Computed values

trigonal In2Mg2CaBa [P-3m1] / r2SCAN / DOS near EF (about ±0.2 eV): 0.535 states/eV per atom / orientationally averaged unscreened plasma frequency: 3.122 eV / bare in-plane plasma frequency ωp,ab: 3.248 eV / Drude plasma energy ħω_p along the c axis: 2.855 eV / orientationally averaged ρλ figure of merit: 26.39 10⁻¹⁶ Ω m² / basal-plane ρλ: 24.97 10⁻¹⁶ Ω m²
orthorhombic RhIr3Ti2Ta2 [Fmmm], lattice fixed to that of Ta2Mn2Ir3Rh / AM05 / DOS near EF (about ±0.2 eV): 0.930 states/eV per atom
tetragonal Al2CuSc3 [P4/mmm] / r2SCAN / DOS near EF (about ±0.2 eV): 0.574 states/eV per atom
Ni3ZnC [Pm-3m] / PBEsol / DOS near EF (about ±0.2 eV): 0.945 states/eV per atom
α-titanium / r2SCAN / DOS near EF (about ±0.2 eV): 0.932 states/eV per atom / ⟨vF⟩: 3.113 10⁵ m/s
FeZnSn2O6 [R3] / r2SCAN (remark: doubtful: the cell's symmetry or starting geometry may have kept it from a lower structure) / DOS near EF (about ±0.2 eV): 0.491 states/eV per atom / DOS spin polarization near EF: -95.94 %
L12 AgPd3, -2.25% (001) biaxial strain / LDA / DOS near EF (about ±0.2 eV): 1.055 states/eV per atom
rhombohedral HgNa3F6 [R3] / r2SCAN+SOC (remark: doubtful: the average over energy may be far from the value at the Fermi level itself, and can even change the other way) / DOS near EF (about ±0.2 eV): 1.023 states/eV per atom